{"compound": "Ag at the Cu Σ11 (113) symmetric tilt GB with [1-10] tilt axis (fcc)", "system": "energetically preferred site, 0.85 nm² of boundary area per solute atom", "method": "DFT-r2SCAN", "shortest Ag–Cu interatomic distance involving the solute [Å]": 2.60, "net Bader charge of the Ag solute [e]": -0.15, "site volume of the Ag solute from Voronoi tessellation [Å3]": 13.0}